Calculated properties

rhombohedral perovskite LaAlO3, N-for-O substitution, in its lowest form at each charge
functional: hybrid DFT (HSE06)
remark: rough, as the host's stress is far from linear; not checked against measurements
defect relaxation volume in charge state +3 at EF = E_VBM: 13.8 Å3
relaxation volume in charge state +3 with the Fermi level at the conduction band minimum: 9.4 Å3
formation energy shift per percent of tensile biaxial (001) strain, q = +3, at EF = EV: -318 meV/%
lowest slope of formation energy vs. tensile strain among defect orientations, uniaxial stress along [100], charge +3, Fermi level at the valence band maximum: -129 meV/%
strain coefficient of the formation energy (tension positive) for uniaxial loading along [100] with free lateral relaxation, most positive over orientations, charge +3, Fermi level at EV: 10 meV/%